Q: What does hybrid DFT (HSE06) give for Na_Al in ordered In0.75Al0.25As in P-43m, no. 215 (ordered alloy, chemical potentials referenced to the elemental phases) (remark: not converged with the cell's size; not checked against measurements)?
A: The E_form at the VBM (q = -1) is 3.22 eV.

Q: What does r²SCAN-D4/SMD//B3LYP-D4 give for HF2⁻ attack on a SiF3-OSiH3 cluster representing SiO2 with Si–O bond rupture in aqueous medium (3 extra explicit H2O, [etchant] = 1 M, associative pathway) (remark: this method missed its lab check; rough, as its top isn't a saddle)?
A: The Gibbs free energy barrier at 25 °C (largest rise from the reactants or any preceding minimum) is 26.3 kJ mol⁻¹ and the log10 of the Eyring rate constant per bond (s⁻¹) at 25 °C and 1 M etchant is 8.2.

Q: What does rev-vdW-DF2//r²SCAN+rVV10 give for the reaction RuO4 → RuO3* + O* (dissociative adsorption) on uncovered W(110) surface (1.13 nm² surface cell) (remark: r2SCAN+rVV10 missed its lab check on barriers; a higher saddle may lie on the way; a lower path may exist; a structure isn't fully relaxed; its electronic state is in doubt; other bonds change too; the path was followed in a higher electronic state; the saddle covers only a later part of the step)?
A: The reaction barrier referenced to the starting point of the path is 3.52 eV.

Q: What does rev-vdW-DF2//r²SCAN+rVV10 give for the reaction O-H* + Ru(tmm)(CO)3 → O-Ru(CO)3(tmm·H)* (Ru(tmm)(CO)3 = tricarbonyl(trimethylenemethane)ruthenium) at a full inhibitor layer of acetylacetone (enol) (bound by Hacac + OH* → C5H7O2* + H2O; 2.8 per nm²) on Cu2O(100) with bridging OH at an areal density of 5.6/nm², standing in for copper's native oxide (1.43 nm² supercell) (remark: not checked against measurements; a higher saddle may lie on the way; from a constrained structure, not a true saddle; the true top may be higher)?
A: The ΔE‡ relative to the separated reactants is 2.72 eV, the E_a from the adsorbed state is 3.07 eV and the TS energy on the inhibited surface relative to that on the uninhibited surface, each at its best site is 2.32 eV.